loss of one H atom from adsorbed CH3OH to the Al/Co-terminated CoAl(110) surface, leaving CH3O* and H* / rev-vdW-DF2 / r(O···H) of the scissile bond in the transition structure 1.24 Å / imaginary frequency of the transition state (magnitude, rigid slab) 1129 cm⁻¹ / total net Bader charge of the adsorbed species in the TS geometry -0.43 e / E_ZPE(TS) − E_ZPE(IS) -0.22 eV
CH3OH(a) → CH3O(a) + H(a) on the Ni(111) facet / rev-vdW-DF2 / r(O···H) of the scissile bond in the transition structure 1.31 Å / imaginary frequency of the transition state (magnitude, rigid slab) 1272 cm⁻¹ / total net Bader charge of the adsorbed species in the TS geometry -0.29 e / E_ZPE(TS) − E_ZPE(IS) -0.22 eV
H abstraction from HCOOH* by Me-amd* yielding HCOO* and HMe-amd* on the (111) surface of iridium, HMe-amd: N,N'-dimethylacetamidine, Me-amd: N,N'-dimethylacetamidinate / rev-vdW-DF2 / r(O···H) of the scissile bond in the transition structure 1.12 Å / TS N···H distance (bond formation) 1.42 Å / imaginary frequency of the transition state (magnitude, rigid slab) 316 cm⁻¹ / total net Bader charge of the adsorbed species in the TS geometry -0.24 e / E_ZPE(TS) − E_ZPE(IS) -0.06 eV
the reaction CH2OH* → HCHO* + H* on Mo/N-terminated β-Mo2N(001) / rev-vdW-DF2 / r(O···H) of the scissile bond in the transition structure 1.34 Å / imaginary frequency of the transition state (magnitude, rigid slab) 1368 cm⁻¹ / total net Bader charge of the adsorbed species in the TS geometry -0.76 e / E_ZPE(TS) − E_ZPE(IS) -0.20 eV
Mo(OH)(a) → MoO(a) + H(a) on the Mo(111) facet / rev-vdW-DF2 / r(O···H) of the scissile bond in the transition structure 1.37 Å / imaginary frequency of the transition state (magnitude, rigid slab) 1443 cm⁻¹ / total net Bader charge of the adsorbed species in the TS geometry -0.59 e / E_ZPE(TS) − E_ZPE(IS) -0.20 eV
CH2OH(ads) → HCHO(ads) + H(ads) on hexagonal MoSi2(10-11) (Si termination) / rev-vdW-DF2 / r(O···H) of the scissile bond in the transition structure 1.30 Å / imaginary frequency of the transition state (magnitude, rigid slab) 1362 cm⁻¹ / total net Bader charge of the adsorbed species in the TS geometry -1.08 e / E_ZPE(TS) − E_ZPE(IS) -0.20 eV
COH(ads) → CO(ads) + H(ads) on Si-terminated C54-phase TiSi2(111) / rev-vdW-DF2 / r(O···H) of the scissile bond in the transition structure 1.30 Å / imaginary frequency of the transition state (magnitude, rigid slab) 1271 cm⁻¹ / total net Bader charge of the adsorbed species in the TS geometry -1.53 e / E_ZPE(TS) − E_ZPE(IS) -0.17 eV
the reaction W(OH)* → WO* + H* on Si-terminated tetragonal WSi2(112) / rev-vdW-DF2 (remark: the barrier may be too low, as DFT didn't follow the whole path) / r(O···H) of the scissile bond in the transition structure 1.39 Å / imaginary frequency of the transition state (magnitude, rigid slab) 1397 cm⁻¹ / total net Bader charge of the adsorbed species in the TS geometry 0.03 e / E_ZPE(TS) − E_ZPE(IS) -0.12 eV
the reaction acac* + HCOOH* → Hacac* + HCOO* on Rh(211), Hacac: acetylacetone (enol), acac: acetylacetonate / rev-vdW-DF2 (remark: the saddle has no imaginary mode on a rigid slab; the barrier may be too low, as DFT didn't follow the whole path; the saddle is mainly another motion than the bond's breaking) / r(O···H) of the scissile bond in the transition structure 1.51 Å / TS O···H distance (bond formation) 1.05 Å / total net Bader charge of the adsorbed species in the TS geometry -0.75 e / E_ZPE(TS) − E_ZPE(IS) 0.00 eV
H2O_ads + Cl_ads → HCl_ads + OH_ads over MnP-type RhSi(011) with Si termination (cell axes b < a < c) / rev-vdW-DF2 / r(O···H) of the scissile bond in the transition structure 1.23 Å / TS H···Cl distance (bond formation) 1.56 Å / imaginary frequency of the transition state (magnitude, rigid slab) 306 cm⁻¹ / total net Bader charge of the adsorbed species in the TS geometry -0.74 e / E_ZPE(TS) − E_ZPE(IS) -0.12 eV
the reaction OH* → H* + O* on Si-terminated IrSi(011) (axes b < a < c) / rev-vdW-DF2 / r(O···H) of the scissile bond in the transition structure 1.57 Å / imaginary frequency of the transition state (magnitude, rigid slab) 807 cm⁻¹ / total net Bader charge of the adsorbed species in the TS geometry -1.14 e / E_ZPE(TS) − E_ZPE(IS) -0.16 eV
the reaction CH3OH* → CH3O* + H* on Si-terminated NbSi2(10-12) / rev-vdW-DF2 / r(O···H) of the scissile bond in the transition structure 1.25 Å / imaginary frequency of the transition state (magnitude, rigid slab) 1188 cm⁻¹ / total net Bader charge of the adsorbed species in the TS geometry -0.45 e / E_ZPE(TS) − E_ZPE(IS) -0.19 eV